HSE predicts that Ge(La) in hexagonal lanthanum oxide in P-3m1 (net spin 1 μB at charge 0 and 0 μB at charge -1, in a metastable form at charge -1) (remark: one charge is never the lowest (negative U); such values missed their lab check) has a relaxation energy (charge 0, from the geometry of charge -1) of 1.71 eV and a relaxation energy (charge -1, from the geometry of charge 0) of 1.77 eV.

DD-r2SCAN predicts that N(As)–V(As) in cubic gallium arsenide (net spin 1 μB at charge 0 and 0 μB at charge -1, in a metastable form at charge 0) (remark: one charge is never the lowest (negative U); such values missed their lab check) has a relaxation energy (charge -1, from the geometry of charge 0) of 0.55 eV.

DD-r2SCAN predicts that Au(Al) in alpha-alumina in R-3c (net spin 1 μB at charge -1 and 0 μB at charge -2) (remark: such values missed their lab check) has a relaxation energy (charge -1, from the geometry of charge -2) of 1.57 eV, a Huang Rhys factor (charge -1, from the geometry of charge -2) of 66, an effective phonon energy (charge -1, along the -1/-2 configuration coordinate) of 19 meV, a relaxation energy (charge -2, from the geometry of charge -1) of 1.89 eV, a Huang Rhys factor (charge -2, from the geometry of charge -1) of 87 and an effective phonon energy (charge -2, along the -1/-2 configuration coordinate) of 18 meV.

DD-r2SCAN predicts that Hᵢ–Oᵢ in monoclinic hafnium oxide in P2₁/c (net spin 1 μB at charge -2 and 0 μB at charge -3, in a metastable form at charge -2) (remark: one charge is never the lowest (negative U); the pair isn't bound at some charges; such values missed their lab check) has a relaxation energy (charge -2, from the geometry of charge -3) of 1.64 eV, a Huang Rhys factor (charge -2, from the geometry of charge -3) of 40, an effective phonon energy (charge -2, along the -2/-3 configuration coordinate) of 37 meV, a relaxation energy (charge -3, from the geometry of charge -2) of 2.11 eV, a Huang Rhys factor (charge -3, from the geometry of charge -2) of 48 and an effective phonon energy (charge -3, along the -2/-3 configuration coordinate) of 41 meV.

HSE gives W(Hf)–Hᵢ in ordered Hf₀.₅Zr₀.₅O₂ in Pc (net spin 2 μB at charge +1 and 1 μB at charge 0, in a metastable form at charge 0) (remark: such values missed their lab check) a relaxation energy (charge +1, from the geometry of charge 0) of 1.14 eV, a Huang Rhys factor (charge +1, from the geometry of charge 0) of 31, an effective phonon energy (charge +1, along the +1/0 configuration coordinate) of 31 meV, a relaxation energy (charge 0, from the geometry of charge +1) of 0.78 eV, a Huang Rhys factor (charge 0, from the geometry of charge +1) of 23 and an effective phonon energy (charge 0, along the +1/0 configuration coordinate) of 25 meV.

HSE predicts that Mg on In's site next to a vacancy of In in bixbyite In2O3 in Ia-3 (on the In site with 6 O neighbours at a mean 2.18 Å and the In site with 6 O neighbours at a mean 2.19 Å, net spin 0 μB at charge -2 and 1 μB at charge -3, in a metastable form at charge -2) (remark: one charge is never the lowest (negative U); a lower electronic state was found; the pair isn't bound at some charges; such values missed their lab check) has a relaxation energy (charge -2, from the geometry of charge -3) of 2.50 eV.

DD-r2SCAN predicts that Cd(C) in carbon in Fd-3m (net spin 3 μB at charge +1 and 2 μB at charge 0) (remark: such values missed their lab check) has a relaxation energy (charge +1, from the geometry of charge 0) of 0.13 eV, a Huang Rhys factor (charge +1, from the geometry of charge 0) of 2.2, an effective phonon energy (charge +1, along the +1/0 configuration coordinate) of 59 meV, a relaxation energy (charge 0, from the geometry of charge +1) of 0.13 eV, a Huang Rhys factor (charge 0, from the geometry of charge +1) of 2.2 and an effective phonon energy (charge 0, along the +1/0 configuration coordinate) of 60 meV.

DD-r2SCAN gives V(P) in zinc-blende gallium phosphide (net spin 0 μB at charge +3 and 1 μB at charge +2) (remark: one charge is never the lowest (negative U); such values missed their lab check) a relaxation energy (charge +3, from the geometry of charge +2) of 0.44 eV, a Huang Rhys factor (charge +3, from the geometry of charge +2) of 30, an effective phonon energy (charge +3, along the +3/+2 configuration coordinate) of 14 meV, a relaxation energy (charge +2, from the geometry of charge +3) of 0.36 eV, a Huang Rhys factor (charge +2, from the geometry of charge +3) of 26 and an effective phonon energy (charge +2, along the +3/+2 configuration coordinate) of 13 meV.

HSE gives Al(Si)–Al(Si) in 4H-silicon carbide (on the hexagonal site of Si and the hexagonal site of Si, net spin 1 μB at charge -1 and 0 μB at charge -2) (remark: the pair isn't bound at some charges; such values missed their lab check) a relaxation energy (charge -1, from the geometry of charge -2) of 0.28 eV, a Huang Rhys factor (charge -1, from the geometry of charge -2) of 4.1, an effective phonon energy (charge -1, along the -1/-2 configuration coordinate) of 56 meV, a relaxation energy (charge -2, from the geometry of charge -1) of 0.36 eV, a Huang Rhys factor (charge -2, from the geometry of charge -1) of 4.9 and an effective phonon energy (charge -2, along the -1/-2 configuration coordinate) of 65 meV.

HSE gives C(Si)–V(O) in low quartz (silica) (net spin 1 μB at charge +1 and 0 μB at charge 0, in a metastable form at charge +1) (remark: one charge is never the lowest (negative U); such values missed their lab check) a relaxation energy (charge +1, from the geometry of charge 0) of 3.27 eV and a relaxation energy (charge 0, from the geometry of charge +1) of 3.11 eV.

HSE predicts that interstitial O in β-Ga2O3 in C2/m (net spin 1 μB at charge +1 and 0 μB at charge 0) (remark: such values missed their lab check) has a relaxation energy (charge +1, from the geometry of charge 0) of 1.46 eV, a Huang Rhys factor (charge +1, from the geometry of charge 0) of 45, an effective phonon energy (charge +1, along the +1/0 configuration coordinate) of 28 meV, a relaxation energy (charge 0, from the geometry of charge +1) of 1.76 eV, a Huang Rhys factor (charge 0, from the geometry of charge +1) of 42 and an effective phonon energy (charge 0, along the +1/0 configuration coordinate) of 38 meV.

DD-r2SCAN gives Zn(Ti) in antiferrodistortive strontium titanate (net spin 0 μB at charge 0 and 1 μB at charge -1) (remark: one charge is never the lowest (negative U); depends on the cell's size; may include a distortion of the host itself; from an extrapolated curve; such values missed their lab check) a relaxation energy (charge 0, from the geometry of charge -1) of 2.90 eV and a relaxation energy (charge -1, from the geometry of charge 0) of 4.15 eV.

r²SCAN predicts that In on Si's site next to Te on Si's site in diamond cubic Si in Fd-3m (net spin 0 μB at charge +1 and 1 μB at charge 0) (remark: depends on the cell's size; such values missed their lab check) has a relaxation energy (charge +1, from the geometry of charge 0) of 0.03 eV, a Huang Rhys factor (charge +1, from the geometry of charge 0) of 2.0, an effective phonon energy (charge +1, along the +1/0 configuration coordinate) of 14 meV, a relaxation energy (charge 0, from the geometry of charge +1) of 0.02 eV, a Huang Rhys factor (charge 0, from the geometry of charge +1) of 1.7 and an effective phonon energy (charge 0, along the +1/0 configuration coordinate) of 12 meV.

DD-r2SCAN gives N on S's site in zinc-blende ZnS in F-43m (net spin 0 μB at charge +1 and 1 μB at charge 0) (remark: it has rearranged away from the named sites; such values missed their lab check) a relaxation energy (charge 0, from the geometry of charge +1) of 3.52 eV.

r²SCAN predicts that Mo on Ti's site in rutile TiO2 in P42/mnm (net spin 1 μB at charge +1 and 2 μB at charge 0) (remark: depends on the cell's size; such values missed their lab check) has a relaxation energy (charge +1, from the geometry of charge 0) of 0.67 eV, a Huang Rhys factor (charge +1, from the geometry of charge 0) of 19, an effective phonon energy (charge +1, along the +1/0 configuration coordinate) of 25 meV and an effective phonon energy (charge 0, along the +1/0 configuration coordinate) of 22 meV.

HSE gives Se(O) in baddeleyite (zirconia) (on the O site with 3 Zr neighbours at a mean 2.09 Å, net spin 0 μB at charge +2 and 1 μB at charge +1, in a metastable form at charge +2) (remark: it has rearranged away from the named sites; one charge is never the lowest (negative U); such values missed their lab check) a relaxation energy (charge +2, from the geometry of charge +1) of 1.97 eV, a Huang Rhys factor (charge +2, from the geometry of charge +1) of 54, an effective phonon energy (charge +2, along the +2/+1 configuration coordinate) of 33 meV, a relaxation energy (charge +1, from the geometry of charge +2) of 1.93 eV, a Huang Rhys factor (charge +1, from the geometry of charge +2) of 77 and an effective phonon energy (charge +1, along the +2/+1 configuration coordinate) of 23 meV.

DD-r2SCAN gives Au on Zn's site in zinc-blende ZnSe in F-43m (net spin 1 μB at charge 0 and 0 μB at charge -1) (remark: such values missed their lab check) a relaxation energy (charge 0, from the geometry of charge -1) of 0.21 eV, a Huang Rhys factor (charge 0, from the geometry of charge -1) of 17, an effective phonon energy (charge 0, along the 0/-1 configuration coordinate) of 10 meV, a relaxation energy (charge -1, from the geometry of charge 0) of 0.24 eV, a Huang Rhys factor (charge -1, from the geometry of charge 0) of 18 and an effective phonon energy (charge -1, along the 0/-1 configuration coordinate) of 11 meV.

HISS gives Ca(Al)–V(Al) in wurtzite aluminum nitride in P6₃mc (net spin 2 μB at charge -2 and 1 μB at charge -3, in a metastable form at charge -2) (remark: the pair isn't bound at some charges; such values missed their lab check) a relaxation energy (charge -2, from the geometry of charge -3) of 0.86 eV, a Huang Rhys factor (charge -2, from the geometry of charge -3) of 13, an effective phonon energy (charge -2, along the -2/-3 configuration coordinate) of 57 meV, a relaxation energy (charge -3, from the geometry of charge -2) of 0.91 eV, a Huang Rhys factor (charge -3, from the geometry of charge -2) of 13 and an effective phonon energy (charge -3, along the -2/-3 configuration coordinate) of 61 meV.

HSE gives Au on Sn's site in rutile SnO2 in P42/mnm (net spin 1 μB at charge 0 and 2 μB at charge -1) (remark: the spin is unsure; such values missed their lab check) a relaxation energy (charge 0, from the geometry of charge -1) of 1.01 eV, a Huang Rhys factor (charge 0, from the geometry of charge -1) of 19, an effective phonon energy (charge 0, along the 0/-1 configuration coordinate) of 48 meV, a relaxation energy (charge -1, from the geometry of charge 0) of 1.11 eV, a Huang Rhys factor (charge -1, from the geometry of charge 0) of 22 and an effective phonon energy (charge -1, along the 0/-1 configuration coordinate) of 45 meV.

DD-r2SCAN predicts that Cd(Ga)–V(Ga) in hexagonal gallium nitride (net spin 3 μB at charge -1 and 2 μB at charge -2) (remark: the spin is unsure; the pair isn't bound at some charges; such values missed their lab check) has a relaxation energy (charge -1, from the geometry of charge -2) of 0.56 eV, a Huang Rhys factor (charge -1, from the geometry of charge -2) of 13, an effective phonon energy (charge -1, along the -1/-2 configuration coordinate) of 35 meV, a relaxation energy (charge -2, from the geometry of charge -1) of 0.62 eV, a Huang Rhys factor (charge -2, from the geometry of charge -1) of 14 and an effective phonon energy (charge -2, along the -1/-2 configuration coordinate) of 37 meV.

HISS predicts that P(Si)–V(N) in beta-silicon nitride in P6₃/m (on the N site with 3 Si neighbours at a mean 1.74 Å, net spin 1 μB at charge +1 and 0 μB at charge 0) (remark: one charge is never the lowest (negative U); such values missed their lab check) has a relaxation energy (charge +1, from the geometry of charge 0) of 0.95 eV, a Huang Rhys factor (charge +1, from the geometry of charge 0) of 19, an effective phonon energy (charge +1, along the +1/0 configuration coordinate) of 43 meV, a relaxation energy (charge 0, from the geometry of charge +1) of 1.10 eV, a Huang Rhys factor (charge 0, from the geometry of charge +1) of 19 and an effective phonon energy (charge 0, along the +1/0 configuration coordinate) of 52 meV.

HISS gives Y on Ge's site in alpha-quartz GeO2 in P3121 (net spin 2 μB at charge +1 and 1 μB at charge 0) (remark: it has rearranged away from the named sites; the same atoms are lower as another defect; the spin is unsure; such values missed their lab check) a relaxation energy (charge +1, from the geometry of charge 0) of 1.55 eV and a relaxation energy (charge 0, from the geometry of charge +1) of 2.00 eV.

HSE gives Cᵢ in zinc-blende aluminum antimonide (remark: a lower state may be missing; a charge may not be stable; unreliable, as a larger cell changes the relaxation energy greatly; this method missed its lab check on levels) a relaxation energy (hole capture at charge -1) of 0.40 eV.

DD-r2SCAN predicts that Ag(Ga) in CuAu-type In₀.₅Ga₀.₅As (net spin 1 μB at charge -1 and 0 μB at charge -2) (remark: such values missed their lab check) has a relaxation energy (charge -1, from the geometry of charge -2) of 0.08 eV, a Huang Rhys factor (charge -1, from the geometry of charge -2) of 6.5, an effective phonon energy (charge -1, along the -1/-2 configuration coordinate) of 11 meV, a relaxation energy (charge -2, from the geometry of charge -1) of 0.09 eV, a Huang Rhys factor (charge -2, from the geometry of charge -1) of 6.8 and an effective phonon energy (charge -2, along the -1/-2 configuration coordinate) of 11 meV.

r²SCAN predicts that Cu on B's site in BN in F-43m (net spin 3 μB at charge +1 and 2 μB at charge 0) (remark: such values missed their lab check) has a relaxation energy (charge +1, from the geometry of charge 0) of 0.35 eV, a Huang Rhys factor (charge +1, from the geometry of charge 0) of 4.7, an effective phonon energy (charge +1, along the +1/0 configuration coordinate) of 53 meV, a relaxation energy (charge 0, from the geometry of charge +1) of 0.36 eV, a Huang Rhys factor (charge 0, from the geometry of charge +1) of 4.7 and an effective phonon energy (charge 0, along the +1/0 configuration coordinate) of 55 meV.

HSE predicts that V(Zn)–Hᵢ in wurtzite zinc oxide (net spin 1 μB at charge 0 and 0 μB at charge -1) (remark: from an extrapolated curve; such values missed their lab check) has a relaxation energy (charge 0, from the geometry of charge -1) of 0.56 eV and a Huang Rhys factor (charge 0, from the geometry of charge -1) of 18.

HSE gives In(Ge)–In(Ge) in diamond-cubic germanium in Fd-3m (net spin 0 μB at charge 0 and 1 μB at charge -1) (remark: the pair isn't bound at some charges; such values missed their lab check) a relaxation energy (charge 0, from the geometry of charge -1) of 0.12 eV, a Huang Rhys factor (charge 0, from the geometry of charge -1) of 9.2, an effective phonon energy (charge 0, along the 0/-1 configuration coordinate) of 13 meV, a relaxation energy (charge -1, from the geometry of charge 0) of 0.16 eV, a Huang Rhys factor (charge -1, from the geometry of charge 0) of 9.6 and an effective phonon energy (charge -1, along the 0/-1 configuration coordinate) of 17 meV.

DD-r2SCAN predicts that V(Zn) in cubic zinc telluride (net spin 1 μB at charge -1 and 0 μB at charge -2) (remark: from an extrapolated curve; such values missed their lab check) has a relaxation energy (charge -1, from the geometry of charge -2) of 0.11 eV and a Huang Rhys factor (charge -1, from the geometry of charge -2) of 10.